DFT results

## Pd12NbCa3 (P4/mmm)
r2SCAN meta-GGA results
enthalpy of formation: -0.52 eV per atom

## Ag4LiCl5 (P3m1)
r2SCAN+rVV10 results
in-plane (ab) electron effective mass: 0.42 m₀
electron effective mass along c: 42 m₀